N vacancy with added O near the interface of Si$_{3}$N$_{4}$ on the polar faces of GaN, in the GaN, 6.0 Å away from interface 2 with Si$_{3}$N$_{4}$, nitrogen face (000$\bar{1}$) by DFT-r2SCAN (remark: one site in one model; not checked against measurements) -> E$_{b}$(O) at constant q = +1 (vs. free O atom, E$_{b}$ > 0 means bound) 8.17 eV, binding energy with respect to free atomic oxygen (positive if favorable) for a Fermi level at the GaN valence band edge 8.17 eV, energy cost of removing the bound O as a free atom with E$_{F}$ at mid-gap of GaN 8.17 eV, O binding energy E$_{b}$ (free-atom reference, positive if bound, E$_{F}$ at the GaN CBM) 8.17 eV